DFT results

compound & space group & case & functional & SOC-corrected offset of the lowest empty d level above the CBM in one-shot GW starting from r2SCAN+U [eV] \\
\hline
CuPd3O4 & Pmna & start: r²SCAN+U & spin-polarised G₀W₀@r2SCAN+U (with r2SCAN+U's spin-orbit coupling added) & 0.00 \\